formula & method & remark & result \\
\hline
ligand-exchange pathway from MoCl$_{5}$ + BH$_{3}$ to MoHCl$_{4}$ + BH$_{2}$Cl in the gas phase & transition-state theory with Eckart tunneling on r2SCAN-D4//ωB97X-D3(BJ) & not checked against measurements; in ωB97M-V at 300 °C it's limited by collisions, so only an upper bound; overstated, as the saddle lies below the reactants & log10 k at 100 °C (high-pressure limit, k in cm³ molecule⁻¹ s⁻¹) -9.3; log10 k at 200 °C (high-pressure limit, k in cm³ molecule⁻¹ s⁻¹) -9.7; log10 k at 300 °C (high-pressure limit, k in cm³ molecule⁻¹ s⁻¹) -10.2; log10 k at 400 °C (high-pressure limit, k in cm³ molecule⁻¹ s⁻¹) -10.5 \\
the gas-phase oxidative addition RhCp + CH4 → RhH(CH3)Cp & transition-state theory with Eckart tunneling on PW6B95-D3(BJ)//ωB97X-D3(BJ) & the same calculation in ωB97M-V missed its lab check on rates; needs a change of spin, so may be far slower; may be far slower at low pressure & base-10 logarithm of the bimolecular rate constant in cm³ molecule⁻¹ s⁻¹ for the singlet path at 100 °C in the high-pressure limit -15.1; base-10 logarithm of the bimolecular rate constant in cm³ molecule⁻¹ s⁻¹ for the singlet path at 200 °C in the high-pressure limit -14.6; base-10 logarithm of the bimolecular rate constant in cm³ molecule⁻¹ s⁻¹ for the singlet path at 300 °C in the high-pressure limit -14.2; base-10 logarithm of the bimolecular rate constant in cm³ molecule⁻¹ s⁻¹ for the singlet path at 400 °C in the high-pressure limit -13.9 \\
gas-phase abstraction Al(CH3CH(CH3)O)(CH3)2 + CH3 → Al(CH3C(CH3)O)(CH3)2 + CH4 & transition-state theory with Eckart tunneling on PW6B95-D3(BJ)//ωB97X-D3(BJ) & - & log10 k at 100 °C (high-pressure limit, k in cm³ molecule⁻¹ s⁻¹) -15.8; log10 k at 200 °C (high-pressure limit, k in cm³ molecule⁻¹ s⁻¹) -15.3; log10 k at 300 °C (high-pressure limit, k in cm³ molecule⁻¹ s⁻¹) -14.9; log10 k at 400 °C (high-pressure limit, k in cm³ molecule⁻¹ s⁻¹) -14.6 \\
gas-phase silylation reaction SiHCl$_{3}$ + SiH$_{4}$ → SiH$_{3}$SiHCl$_{2}$ + HCl & transition-state theory with Eckart tunneling on CCSD(T)//ωB97X-D3(BJ) & not checked against measurements & log10 k at 100 °C (high-pressure limit, k in cm³ molecule⁻¹ s⁻¹) -49.4; log10 k at 200 °C (high-pressure limit, k in cm³ molecule⁻¹ s⁻¹) -41.6; log10 k at 300 °C (high-pressure limit, k in cm³ molecule⁻¹ s⁻¹) -36.5; log10 k at 400 °C (high-pressure limit, k in cm³ molecule⁻¹ s⁻¹) -32.8 \\